We ran LAK on Li5Sn2 [R-3m] (r2SCAN structure) and found that its ⟨v_F⟩ is 9.41 ×10⁵ m/s.
When Lu vacancy in Al3Lu [Pm-3m] is calculated with RPBE + defect scattering theory (remark: not checked against measurements), the residual resistivity per atomic percent in the dilute limit is 11.9 μΩ cm per at.%.
When a Zn atom (bonded to 4 O; 2.06 Å from the defect) at an O vacancy holding one H (charge +1; as H on metal; the missing O was bonded to 4 Zn; nearest metals Zn at 2.1 Å, Zn at 2.3 Å, Zn at 2.4 Å, Zn at 2.6 Å and Zn at 3.3 Å) in amorphous In-Ga-Zn oxide (In:Ga:Zn = 1:1:4) is calculated with LAK on r2SCAN geometries (remark: such values missed their lab check; a learned potential made the glass; includes a lasting rearrangement of the glass), the C_Q(⁶⁷Zn) is 21.8 MHz.
When the gas-phase reaction SiF(NMe2)3 → SiF(NMe2)2 + NMe2 is calculated with CCSD(T)//PBE0-D3(BJ) (remark: not checked against measurements), the DH_298 (bond dissociation enthalpy) is 426.7 kJ mol⁻¹.